DFT results

We ran r2SCAN on an O atom (bonded to 1 Ga and 2 Zn; to 1 In, 1 Ga and 2 Zn without the defect; 3.21 Å from the defect) at an O vacancy holding one H (charge -1; as H on metal; the missing O was bonded to 3 In and 1 Zn; nearest metals Zn at 1.5 Å, Zn at 1.7 Å, Zn at 1.8 Å, Zn at 2.4 Å and Zn at 3.2 Å) in amorphous form of InGaZnO4 (remark: not checked against measurements; a learned potential made the glass; metals trap two of the electrons, and in HSE06 such forms are almost never as stable as charge +1; includes a lasting rearrangement of the glass; without the cell's charged background, about 0.2 eV higher per unit of positive charge; with the core hole its sign may differ) and found that its initial-state oxygen 1s core-electron binding energy minus its mean value in the film without defects is 0.06 eV and its defect-induced initial-state shift in the O 1s binding energy of the same atom is -0.40 eV.